r²SCAN+rVV10 predicts that the reaction Nb-O + H2S → Nb-SH + H-O of one molecule with one Nb-O bond in amorphous-phase Nb2O5 (local geometry of one site selected for a low transition state: Nb–O 2.01 Å, Nb–O–Nb 151°, 5 O nearest neighbours at the attacked Nb, 2 Nb at the leaving O) (remark: this method missed its lab check on reaction energies; a learned potential made the glass; other bonds change too; the search is unsure in glasses with a metal; the attacked bond doesn't fully break) has a reaction energy (from the free gas and the empty glass, negative if favourable) of -0.52 eV.